Computed values

formula & space group & system & method & remark & highest zone-center phonon frequency [cm-1] \\
\hline
tetragonal Al2GaP3 & I-4m2 & -1% biaxial strain in the (001) plane & r2SCAN meta-GGA & without LO-TO splitting & 468 \\
triclinic BrC2NO & P-1 & at 3 GPa & r2SCAN+D3(BJ) & without LO-TO splitting & 2299 \\
Y2La2ON3 & Pm & - & HSE06 hybrid DFT & without LO-TO splitting & 508 \\
tetragonal AgI2Tl & I4/mcm & at 3 GPa & DFT (PBEsol) & without LO-TO splitting & 151 \\
hexagonal CaH6LuNa & P-6 & at 2.5 GPa & DFT (PBEsol) & without LO-TO splitting & 1261 \\
tetragonal Al4GeIr5 & P4/mmm & +1% uniaxial strain along [110] & MACE-MPA-0 (machine-learned potential) & without LO-TO splitting & 392 \\
cubic Cu4InMg & F-43m & - & HSE06 hybrid DFT & without LO-TO splitting & 288 \\
rhombohedral BaRh2Sn & R-3m & -1.5% uniaxial strain along [0001] & HSE06 hybrid DFT & without LO-TO splitting & 205 \\
rhombohedral GeSi3Sn6 & R3m & at 6 GPa & PET-OMAD-S (machine-learned potential) & without LO-TO splitting & 392 \\
rhombohedral Ba6MgO8Zn & R32 & - & r2SCAN meta-GGA & without LO-TO splitting & 649 \\
tetragonal CrMoNi8 & P4/m & - & r2SCAN meta-GGA & without LO-TO splitting & 280 \\
A15 IrV3 & - & -1.5% uniaxial strain along [001] & r2SCAN meta-GGA & without LO-TO splitting & 353 \\
monoclinic Se2Te & C2/m & +2% uniaxial strain along [001] & optB88-vdW & without LO-TO splitting & 172 \\
cubic Co4IrTi & F-43m & - & MACE-MPA-0 (machine-learned potential) & without LO-TO splitting & 286 \\
tetragonal Ba4O5Sr & I4/m & - & r2SCAN meta-GGA & without LO-TO splitting & 309 \\
Ag3SO4F & P-43m & - & PBEsol+D3(BJ) & without LO-TO splitting & 1010 \\